Calculated properties

When the (10-10) face of scandium zinc aluminum silicide Sc3ZnAl3Si2 (space group P-62m) (5.8 Å thick) is calculated with HISS, the near-Fermi-level density of states (DOS, window half-width ≈ 0.2 eV) is 0.282 states/eV per atom. When the (0001) surface of Cu3In (space group P63/mmc) (6.4 Å film) is calculated with hybrid DFT (HSE06), the theoretical energy gap is 0.00 eV. We ran DFT (PBEsol) on vanadium on the Mo site (site 3 of 4) in tantalum molybdenum selenide TaMo4Se10 (space group P1) (1 in every 8 substituted) and found that its near-Fermi-level density of states (DOS, window half-width ≈ 0.4 eV) is 0.361 states/eV per atom, its net spin magnetic moment per cell is 0.000 Bohr magnetons and its maximum site-projected spin moment is 0.000 Bohr magnetons. We ran hybrid DFT (HSE06) on the niobium titanium carbide Nb2TiC3 (space group C2/m) and found that its near-Fermi-level density of states (DOS, window half-width ≈ 0.4 eV) is 0.268 states/eV per atom. We ran HSE12s on a (101) film of Ti3RuZn2 (about 9 Å thick ({310} on the underlying cubic axes)) and found that its near-Fermi-level density of states (DOS, window half-width ≈ 0.2 eV) is 0.524 states/eV per atom. We ran BEEF-vdW on MoFr2OCl5 (space group I4mm) and found that its magnetization M is 0.11 Bohr magnetons per atom. We ran hybrid DFT (HSE06) on the point defect Br_{Se} (site 2 of 2) in Pb6SSe2Te3 (space group P3m1) (1 in every 8 substituted) and found that its theoretical largest gap near EF is 0.757 eV and its theoretical HOMO-LUMO gap is 0.000 eV. When Cu2SnBr6 (space group R-3) is calculated with PET-OMAD-S+D3(BJ) (machine-learned potential), the modulus of rigidity (Hill average) is 13.21 GPa, the aggregate Young's modulus Y (VRH) is 33.64 GPa, the C11 is 58.34 GPa, the C12 is 21.99 GPa, the C13 is 9.36 GPa and the C33 is 35.43 GPa. We ran HSEsol on the (010) surface of In2Ga2BAs5 (space group Cm) (4.0 Å film) and found that its CBM depth below vacuum is 3.60 eV. When the (101) surface of Mg4ZnIn5 (space group P4/mmm) (12.6 Å film) is calculated with DFT (PBEsol) (remark: doubtful), the near-Fermi-level density of states (DOS, window half-width ≈ 0.2 eV) is 0.401 states/eV per atom. When a (10-10)-cut slab of Ca-Ag-In compound CaAg2In (thickness ≈ 8 Å, indices referred to the ordered cell, Cu substituted for the outermost Ag) is calculated with HISS, the near-Fermi-level density of states (DOS, window half-width ≈ 0.2 eV) is 0.332 states/eV per atom. When the point defect As_{P} (next to 6 Cr and 3 Nb) in niobium chromium phosphide NbCrP (space group P31m) (1 in every 9 substituted) is calculated with hybrid DFT (HSE06) (remark: doubtful: a missing or small moment may come from starting with too little spin, or none), the net spin magnetic moment per cell is 0.000 Bohr magnetons and the maximum site-projected spin moment is 0.002 Bohr magnetons.